- NbCo [P-6m2]: DFT (PBEsol) calculated bandgap 0.00 eV
- GeSi2O6 [C2]: GW (G₀W₀@PBE) calculated bandgap 7.64 eV
- Al₂Ga₃InP₆ [Cm, #8]: DFT (PBEsol) calculated bandgap 1.22 eV
- BiF3 [Fm-3m]: HSE06@PBE calculated bandgap 5.98 eV
- TiSn3S2Se6 [P3m1]: PBE+D3(BJ) calculated bandgap 0.20 eV
- WNbO₄ [Cmmm, #65], biaxially strained by +2.4% in the (001) plane: DFT (PBE) calculated bandgap 0.00 eV
- cassiterite (SnO₂): HSE06 hybrid DFT calculated bandgap 2.37 eV; vs lab value: band gap 3.5 eV (approximate)
- berlinite (AlPO4) [P3121], -1.6% biaxial strain in the (11-20) plane: PBE0@PBE calculated bandgap 8.59 eV; vs lab value: unstrained AlPO4 (phase not stated): optical gap 8.1 eV